First-principles data

- protolytic elimination of HCl from WH2Cl3 + H2 to form WH3Cl2 in the gas phase: ωB97X-D3(BJ) W-H distance (new bond in the first product) 1.68 Å, W-H Mayer bond order (new bond in the first product) 0.91, Hirshfeld charge on the W in the first product 0.41 e, H-Cl distance (new bond in the second product) 1.28 Å, H-Cl Mayer bond order (new bond in the second product) 0.99
- the transition state of the gas-phase protolysis WH2Cp2 + CH3CH(CH3)OH → WH(CH3CH(CH3)O)Cp2 + H2, singlet path: ωB97X-D3(BJ) W-H distance (breaking bond) 2.38 Å, W-H Mayer bond order (breaking bond) 0.37, H-O distance (breaking bond) 1.27 Å, H-O Mayer bond order (breaking bond) 0.32, W-O distance (forming bond) 2.60 Å, W-O Mayer bond order (forming bond) 0.31